{"formula": "a-InGaZnO (In:Ga:Zn = 2:3:1)", "case": "In atom (bonded to 4 O and 1 H; to 4 O without the defect; 2.02 Å from the defect) at interstitial H (charge -1; as H on metal; nearest metals In at 2.0 Å, In at 2.0 Å, Ga at 2.6 Å, Zn at 3.2 Å and In at 3.3 Å)", "xc": "LAK on r2SCAN geometries", "remark": "such values missed their lab check, which had only other elements; a learned potential made the glass; usually not the lowest form at this charge", "¹¹⁵In NQCC (C_Q) [MHz]": -267}
{"formula": "a-InGaZnO (In:Ga:Zn = 1:2:1)", "case": "O atom (bonded to 1 In and 2 Ga; 3.09 Å from the defect) at an O vacancy (charge 0; the missing O was bonded to 2 In and 1 Ga; nearest metals Zn at 1.5 Å, Ga at 1.8 Å, In at 2.2 Å, In at 2.4 Å and In at 3.7 Å)", "xc": "r2SCAN", "remark": "not checked against measurements; a learned potential made the glass; with the core hole its sign may differ", "ΔE_B(O 1s, initial state) with respect to the pristine-film O average [eV]": -0.03, "defect-induced initial-state shift in the O 1s binding energy of the same atom [eV]": 0.18}
{"formula": "third transition state in the aqueous cleavage of the Si-O bond of Si(OH)F2-OSi(OH)3 (a cluster model of SiO2) by HF with HCl", "case": "3 further explicit waters, etchant at 1 mol/L, its parts already together, associative path; at this point: Si-O breaks", "xc": "ωB97M-V/SMD//B3LYP-D4", "Wiberg bond index of the Si–O bond to the leaving group": 0.25, "IAO net charge q(Si) of the central atom [e]": 2.07, "IAO atomic charge on the departing O atom [e]": -0.87}
{"formula": "a-Ga-Zn-O (cation ratio Ga:Zn = 1:1)", "case": "O atom (bonded to 2 Ga and 2 Zn; 3.73 Å from the defect) at interstitial H (charge -1; as H on metal; nearest metals Zn at 1.7 Å, Ga at 1.8 Å, Zn at 2.6 Å, Ga at 2.7 Å and Zn at 2.7 Å)", "xc": "r2SCAN", "remark": "such values missed their lab check; a learned potential made the glass; usually not the lowest form at this charge", "¹⁷O NMR quadrupolar coupling parameter C_Q [MHz]": 2.36, "η (EFG)": 0.28}
{"formula": "interstitial hydrogen in amorphous indium silicon oxide (In:Si = 14:1)", "case": "152-atom sample no. 5", "xc": "r2SCAN", "remark": "a learned potential made the glass; not checked against measurements; the RPA puts such levels lower in energy; the trap may ionise in a larger cell", "trap depth below E_C of the (+1/-1) level, with the energetically preferred site taken for each charge [eV]": -1.14}
{"formula": "interstitial O near the interface of SiO2 on the polar faces of 4H-SiC", "case": "0.6 Å into the amorphous SiO2 from interface 2, the C face, (000-1), of 4H-SiC against SiO2, bonded to 1 C + 2 Si at charge +2, bonded to 2 Si at charge -2", "xc": "r2SCAN", "remark": "one site in one model; one charge is only metastable; the same calculation in HSE06 missed its lab check", "position of the +1/0 charge transition level relative to the valence-band maximum of 4H-SiC [eV]": -1.19}
{"formula": "silylated a-SiO2 (OSiMe3: 2.1 nm⁻², OH: 2.1 nm⁻²)", "case": "etch step (*O)3Si(OSi(CH3)3) + HF(g) + H2O(g) → (*O)2SiF(OSi(CH3)3) + *OH + H2O(g) (HF breaking the Si-O back bond, with H2O as the proton's relay), at the Si that starts bonded to O at 1.59, O at 1.61, O at 1.65 and O at 1.65 Å, whose 1.61 Å bond breaks, 1.45 nm² cell", "xc": "HSE06-D3(BJ)//r2SCAN+rVV10 with a CCSD(T) cluster correction", "remark": "r2SCAN+rVV10 missed its lab check on barriers; one patch of a glass that a learned potential made; one site of one small amorphous model; the saddle covers only part of the step", "E_act (adsorbed reactants → TS) [eV]": 1.16, "E_TS (relative to separated reactants) [eV]": 0.17, "activation energy of the reverse reaction starting from the adsorbed products [eV]": 0.64}
{"formula": "B substituting for Si at the tetragonal WSi2(110)/Ti-terminated TiN(111) coincidence interface", "case": "substituting for Si 0.5 Å from the interface plane, one solute atom per 0.71 nm², matched at 4:9 surface cells, rotated by 0.2°, TiN strained by 1.2% and 0.4%", "xc": "r2SCAN", "remark": "not checked against measurements; an idealized interface, with no sites tried inside the TiN", "segregation energy relative to a substitutional site in bulk WSi2 (negative = favorable segregation) [eV]": -0.37}
{"formula": "amorphous In-Ga-Zn oxide (In:Ga:Zn = 1:4:1)", "case": "O atom (bonded to 1 In, 2 Ga and 1 Zn; 2.93 Å from the defect) at an O vacancy (charge 0; the missing O was bonded to 1 In, 1 Ga and 1 Zn; nearest metals Ga at 1.5 Å, In at 1.6 Å, Zn at 2.2 Å, Ga at 3.3 Å and Ga at 3.6 Å)", "xc": "r2SCAN", "remark": "not checked against measurements; a learned potential made the glass; with the core hole its sign may differ", "ΔE_B(O 1s, initial state) with respect to the pristine-film O average [eV]": 0.85, "defect-induced initial-state shift in the O 1s binding energy of the same atom [eV]": 0.28}
{"formula": "W", "sg": "Im-3m", "case": "complex formed by two interstitial oxygen atoms, 108-site supercell, 2.19 Å apart, sharing 2 host neighbours, each O beside 4 W", "xc": "r2SCAN", "remark": "not checked against measurements; the interaction reaches far, so further shells and periodic images may matter", "binding energy E_b (positive values indicate an attractive interaction) [eV]": 1.190}
{"formula": "a-In-Ga-O (cation ratio In:Ga = 2:1)", "case": "In atom (bonded to 5 O; 2.89 Å from the defect) at interstitial H (charge -1; as a hydroxyl; nearest metals In at 2.8 Å, In at 2.9 Å, Ga at 2.9 Å, In at 3.0 Å and In at 3.1 Å)", "xc": "r2SCAN", "remark": "not checked against measurements; a learned potential made the glass; metals trap two of the electrons, and in HSE06 such forms are almost never as stable as charge +1; includes a lasting rearrangement of the glass; without the cell's charged background, about 0.2 eV higher per unit of positive charge; with the core hole its sign may differ", "ΔE_B(In 1s, initial state) with respect to the pristine-film In average [eV]": 0.22, "defect-induced initial-state shift in the In 1s binding energy of the same atom [eV]": 0.18}
{"formula": "an SnS-type monolayer of PbS", "case": "relaxed from a polar start", "xc": "r2SCAN+rVV10", "remark": "not checked against measurements; it has no polar well", "a_armchair [Å]": 4.196, "lattice constant along the zigzag direction [Å]": 4.196, "height difference h between the uppermost and lowermost atomic planes [Å]": 2.88, "polar metal displacement (armchair direction) [Å]": -0.001}
{"formula": "MgO(111) hydroxylated to 13.1 bridging OH per nm²", "case": "reaction O-Mg(C5H5)* + O3 → O-Mg(C5H5O3)* (oxidant's insertion; following O-H* + MgCp2 → O-Mg(C5H5)* + CpH; the grafted Mg is bonded to one O and two OH of the surface), 0.91 nm² cell", "xc": "HSE06-D3(BJ)//r2SCAN+rVV10", "remark": "not checked against measurements; an electron probably moves on adsorption; its electronic state is in doubt; the surface has already gained unpaired spins", "adsorption energy before reaction (negative if bound) [eV]": -0.24}
{"formula": "a-In-Zn-O (cation ratio In:Zn = 2:1)", "case": "O atom (bonded to 3 In; 3.11 Å from the defect) at interstitial H (charge -1; as H on metal; nearest metals Zn at 1.6 Å, Zn at 2.2 Å, Zn at 2.7 Å, In at 2.8 Å and Zn at 3.0 Å)", "xc": "r2SCAN", "remark": "such values missed their lab check; a learned potential made the glass; usually not the lowest form at this charge; includes a lasting rearrangement of the glass", "¹⁷O NMR quadrupolar coupling parameter C_Q [MHz]": 4.85, "η (EFG)": 0.47}
{"formula": "AlN", "case": "Y–vacancy complex (Y_Al–Vac_Al), charge -2, spin 1/2, about Cs symmetry, nucleus: N with 4 Al at 1.87 to 2.23 Å, 2.82 Å from the atom with the most spin", "xc": "PBEsol on HSE06 geometries", "isotropic part of the nitrogen-14 hyperfine tensor [MHz]": 8.31, "dipolar hyperfine coupling T of ¹⁴N (A∥ = A_iso + 2T) [MHz]": 3.69, "e²Qq/h (¹⁴N) [MHz]": 0.57, "local spin population from Voronoi analysis [electrons]": 0.074}
{"formula": "two-layer GaS in parallel orientation (lower layer AbbA, upper layer BccB)", "case": "under a vertical pressure of 8 GPa, sites lettered from the bottom, anions in capitals", "xc": "optB86b-vdW", "remark": "not checked against measurements", "VBM relative to the vacuum level above [eV]": -5.712, "conduction band minimum relative to the top vacuum level [eV]": -4.076}
{"formula": "amorphous In-Ga-Zn oxide (In:Ga:Zn = 1:1:2)", "case": "O atom (bonded to 2 In, 1 Ga and 1 Zn; 3.11 Å from the defect) at an O vacancy (charge 0; the missing O was bonded to 1 In, 1 Ga and 2 Zn; nearest metals Zn at 1.8 Å, In at 1.9 Å, Zn at 1.9 Å, Ga at 2.5 Å and Zn at 3.4 Å)", "xc": "r2SCAN", "remark": "such values missed their lab check; a learned potential made the glass", "¹⁷O NMR quadrupolar coupling parameter C_Q [MHz]": -2.27, "η (EFG)": 0.76}
{"formula": "wurtzite ZnO", "sg": "P63mc", "case": "Pd on Zn's site, charge +1, spin 3/2, about C3v symmetry, nucleus: Pd with 4 O at 2.03 to 2.06 Å, part of the defect and with the most spin", "xc": "DD-PBE0 on HSE06 geometries", "remark": "transition-metal guests' couplings missed their lab check; the orbital term is left out, and may be large", "b(¹⁰⁵Pd) [A∥ = a + 2b] [MHz]": 1.88}
{"formula": "am-Al2O3 with a surface F concentration of 7.2 at./nm²", "case": "surface Al atom (bonded to 4 O and F, and to O of the adsorbate; 1.8 Å below the adsorbate-free surface's top heavy atom) beside intact adsorbed RuO4, coverage 0.90 per nm²", "xc": "PBEsol ΔSCF on r2SCAN+rVV10 geometries", "remark": "its lab check passed, but had no case like this; one small patch, and a learned potential made the glass; the surface is metastable, as it has a lower form", "Al 2p3/2 binding energy shift relative to the substrate peak [eV]": 0.60}
{"formula": "polar Pca2₁ phase of Hf0.5Zr0.5O2 with 6.25 cat.% Sr and 12.5 cat.% Ta", "case": "stress-free, one quasi-random Hf13Zr13Ta4Sr2O64 cell, uniform polarization reversal through the tetragonal structure", "xc": "PBEsol", "remark": "the same calculation in r2SCAN+rVV10 missed its lab check; real films switch at far lower fields", "theoretical intrinsic coercivity from the steepest slope of the polarization-reversal path, forward [MV/cm]": 8.8, "theoretical intrinsic coercivity from the steepest slope of the polarization-reversal path, backward [MV/cm]": 13.7}
{"formula": "Ti", "sg": "P63/mmc", "case": "brittle cleavage parallel to the (10-11) crystallographic plane, cut between atomic planes 1.86 Å apart", "xc": "PBEsol on rescaled r2SCAN geometries", "remark": "not checked against measurements; may be of another magnetic state; in r2SCAN the structure is unstable, or nearly so, even before it's strained", "Griffith work of fracture after relaxation in a 1×1 in-plane cell (both fracture surfaces together) [J/m2]": 4.26, "unrelaxed work of separation (both surfaces combined) [J/m2]": 4.34, "σ_max of the rigid traction–separation curve (estimated at the r²SCAN peak position) [GPa]": 18.9}
{"formula": "Co", "sg": "Fm-3m", "case": "pair of substitutional titanium (replacing cobalt) and interstitial oxygen atoms, 108-site supercell", "xc": "r2SCAN", "Ti–O separation in the most stable configuration found [Å]": 1.89}
{"formula": "AlCl3* on Al-terminated RuAl(100) precovered by PF3* at 1.9 nm⁻²", "case": "1.07 nm² cell", "xc": "r2SCAN+rVV10//rev-vdW-DF2", "remark": "the same calculation in rev-vdW-DF2 missed its lab check on clean surfaces", "ΔE_ads (negative for stable adsorption) [eV]": -2.65, "ΔE_ads relative to the clean surface (positive = weaker adsorption) [eV]": 0.00}
{"formula": "clean anatase TiO2(101) surface", "case": "surface Ti atom (bonded to 5 O, and to As of the adsorbate; 0.8 Å below the adsorbate-free surface's top heavy atom) beside intact adsorbed AsH3, coverage 0.86 per nm²", "xc": "r2SCAN ΔSCF on r2SCAN+rVV10 geometries", "remark": "its lab check passed, but had no case like this; less sure for a transition metal in a compound", "Ti 2p3/2 binding energy shift relative to the substrate peak [eV]": -0.11, "initial-state part of BE(Ti 2p3/2) − BE(substrate Ti 2p3/2) [eV]": -0.26, "core-hole screening contribution to the Ti 2p3/2 BE shift relative to the substrate signal [eV]": 0.15}
{"formula": "SiO2/Si(111)", "case": "O atom (bonded to 2 Si at 1.59 to 1.78 Å with an angle of 120°; 2.3 Å from the defect's centre; 5.8 Å into the amorphous SiO2 from the other interface) at interstitial H (charge -1; 6.0 Å into the amorphous SiO2 from the interface) in a stack", "xc": "HSE06 ΔSCF", "remark": "atoms' shifts narrowly missed their lab check; one small model of the interface", "O 1s core-electron binding energy shift (ΔCEBE), zeroed at the interior average of the amorphous SiO2 film without the defect [eV]": -2.55}
{"formula": "amorphous Ta2O5 with 4.7 OH per nm²", "case": "reaction O-Ta(NMe2)4* + H2O → O-Ta(NMe2)3(OH)* + HNMe2 (co-reactant's ligand exchange; following O-H* + Ta(NMe2)5 → O-Ta(NMe2)4* + HNMe2; the grafted Ta is bonded to one O and one OH of the surface), 1.27 nm² cell", "xc": "r2SCAN+rVV10", "remark": "one patch of a glass that a learned potential made", "Bader charge of the reacting Ta atom at the transition state [e]": 2.74, "Bader charge of the reacting N atom at the transition state [e]": -1.23}
{"formula": "amorphous In-Ga-Zn oxide (In:Ga:Zn = 5:1:6)", "case": "O atom (bonded to 4 In at 2.16 to 2.26 Å), defect-free, quenched sample 6", "xc": "r2SCAN with semicore states", "remark": "such values missed their lab check; a learned potential made the glass", "¹⁷O NMR quadrupolar coupling parameter C_Q [MHz]": 1.80}
{"formula": "HfZrO4", "sg": "Pc", "case": "Au on Hf's site, net spin 0 μB at charge -3 and 1 μB at charge -4", "xc": "HSE06", "remark": "it has rearranged away from the named sites; one charge is never the lowest (negative U); such values missed their lab check", "reorganisation energy λ for q = -3, starting at the q = -4 equilibrium geometry [eV]": 1.50, "Huang–Rhys factor S for relaxation in charge state -3 from the geometry of charge state -4": 90, "1D effective phonon energy ħΩ, charge -3, -3/-4 CCD [meV]": 14, "1D effective phonon energy ħΩ, charge -4, -3/-4 CCD [meV]": 18}
{"formula": "As at the coincidence interface of Cu(111) with bcc Ta(110)", "case": "one solute atom per 0.78 nm², matched at 14:10 surface cells, rotated by 10.2°, Ta strained by 3.1% and -2.7%", "xc": "r2SCAN", "remark": "not checked against measurements; an idealized interface, with no sites tried inside the Ta; the conductor would break within itself first", "free-surface segregation energy in copper, solute on the Cu fracture surface, referenced to a bulk substitutional site (negative if bound) [eV]": -1.29}
{"formula": "a-Ga-Zn-O (cation ratio Ga:Zn = 2:1)", "case": "O atom (bonded to 3 Ga; 2.97 Å from the defect) at an O vacancy (charge +2; the missing O was bonded to 3 Ga; nearest metals Ga at 2.1 Å, Ga at 2.1 Å, Ga at 2.6 Å, Ga at 2.8 Å and Zn at 2.9 Å)", "xc": "HSE06 on r2SCAN geometries", "remark": "such values missed their lab check; a learned potential made the glass", "¹⁷O NMR quadrupolar coupling parameter C_Q [MHz]": 6.03}
{"formula": "bare Ru(0001) slab", "case": "surface Ru atom (bonded to 9 Ru, and to 2 C and Co of the adsorbate; 0.1 Å above the adsorbate-free surface's top heavy atom; one of 2 alike) beside intact adsorbed dicobalt hexacarbonyl tert-butylacetylene, coverage 0.63 per nm²", "xc": "r2SCAN+rVV10", "remark": "partly dissociated, with a bond stretched by over 18%", "shortest Ru-Ru bond distance [Å]": 2.64, "maximum Ru–Ru bond length [Å]": 2.77, "smallest r(Ru–C) to the adsorbed species [Å]": 2.07, "longest Ru–C bond length to the adsorbate [Å]": 2.17, "Ru(surface)-Co(adsorbate) bond distance [Å]": 2.58}
{"formula": "C6H8N3O2⁻ binding to [Fe(H2O)6]³⁺ in water to give [Fe(C6H9N3O2)(OH)(H2O)3]²⁺ with release of 2 H2O", "case": "ligand, in any protonation state: L-histidinate", "xc": "ωB97M-V/SMD//B3LYP-D4 with no outer waters", "remark": "this method missed its lab check; the method's mean absolute error on like measurements is 9.3 log units", "log10 K_assoc at T = 25 °C": 30.8, "standard Gibbs free energy of reaction at 25 °C [kJ mol⁻¹]": -175.8}